First-principles data

Task: estimate the r2SCAN result for Se incorporated on the P sublattice (Se_P) (next to 4 B) in tetragonal InB3P4 in P-4m2 (25% Se).
Answer: lattice constant a 3.432 Å, lattice constant c 10.34 Å, mean distance from the doped site to its 4 nearest neighbours 2.152 Å and change in volume per atom 5.155 %

Q: What does r2SCAN give for NiCu3Al6 in P3m1?
A: The lattice constant a is 4.089 Å and the lattice constant c is 9.831 Å.

Task: estimate the r2SCAN result for Cl incorporated on the C sublattice (Cl_C) in orthorhombic Mo2C in Pbcn (1 in 8).
Answer: lattice constant a 4.733 Å, lattice constant b 6.180 Å, lattice constant c 5.307 Å, mean distance from the doped site to its 6 nearest neighbours 2.349 Å and change in volume per atom 3.918 %

Q: What does r2SCAN give for Sb incorporated on the Mo sublattice (Sb_Mo) in monoclinic Al5Mo in C2/c (1 in 6)?
A: The lattice constant a is 8.554 Å, the lattice constant b is 4.928 Å, the lattice constant c is 9.339 Å, the mean distance from the doped site to its 12 nearest neighbours is 2.898 Å and the change in volume per atom is 3.016 %.

Task: estimate the r2SCAN result for O substituting for P (site 3 of 3) in In4P2AsSb in Pmm2 (1 in 8).
Answer: lattice constant a 4.306 Å, lattice constant b 17.29 Å, lattice constant c 6.014 Å, mean distance from the doped site to its 4 nearest neighbours 2.301 Å and change in volume per atom -2.210 %

Q: What does r2SCAN give for cubic NiIrZrHf in F-43m?
A: The lattice constant a is 6.471 Å, the density is 12.76 g/cm³, the mean distance to the nearest neighbour is 2.802 Å and the mean distance from Ni to its 8 nearest neighbours is 2.802 Å.

Task: estimate the r2SCAN result for P incorporated on the Se sublattice (P_Se) (4-fold site) in rhombohedral BiMo6Se8 in R-3 (1 in 16) (remark: doubtful: the cells may differ in a second way, such as a distortion that only some of them made, so their differences needn't come from the stated change).
Answer: lattice constant a 9.687 Å, lattice constant c 11.77 Å and change in volume per atom 1.251 %

Task: estimate the PBEsol result for orthorhombic Al2NiCo5 in Amm2.
Answer: lattice constant a 4.038 Å, lattice constant b 4.946 Å, lattice constant c 8.760 Å, density 7.731 g/cm³, mean distance to the nearest neighbour 2.437 Å and mean distance from Ni to its 12 nearest neighbours 2.494 Å

Q: What does PBEsol give for Ni incorporated on the Fe sublattice (Ni_Fe) in tetragonal CuFe2Hf3 in P4/mmm (1 in 8)?
A: The lattice constant a is 3.102 Å, the lattice constant c is 9.616 Å, the mean distance from the doped site to its 8 nearest neighbours is 2.702 Å and the change in volume per atom is 0.314 %.

Q: What does r2SCAN give for In5Ga3As8 in R3?
A: The lattice constant a is 10.33 Å and the lattice constant c is 12.56 Å.

Task: estimate the r2SCAN result for Se incorporated on the vanadium sublattice (Se_V) in zircon VScO4 (1 in 6).
Answer: lattice constant a 6.785 Å, lattice constant c 6.154 Å, mean distance from the doped site to its 4 nearest neighbours 1.765 Å and change in volume per atom 0.729 %

Task: estimate the PBEsol result for triclinic Ga2Zn3CdAg2S8 in P1.
Answer: lattice constant a 6.374 Å, lattice constant b 6.645 Å and lattice constant c 7.826 Å